Calculated properties

Calculations on an O atom (bonded to 1 Ga and 3 Zn; 3.66 Å from the defect) at an O vacancy holding one H (charge -1; as H on metal; the missing O was bonded to 4 Zn; nearest metals Zn at 1.6 Å, Zn at 1.8 Å, Zn at 1.9 Å, Zn at 2.1 Å and Zn at 2.9 Å) in amorphous gallium zinc oxide with an atomic Ga:Zn ratio of 1:2 with LAK on r²SCAN geometries (remark: such values missed their lab check; a learned potential made the glass; it may ionize in a larger cell; metals trap two of the electrons, and in HSE06 such forms are almost never as stable as charge +1) yield a C_Q(¹⁷O) of -3.71 MHz.